Simulation summary

Task: estimate the LAK result for NaMnAs [P4/nmm].
Answer: calculated E_g (LAK) 1.08 eV

Q: What does LAK give for ordered NbI₂.₅Br₁.₅ [P1]?
A: The calculated E_g (LAK) is 0.94 eV.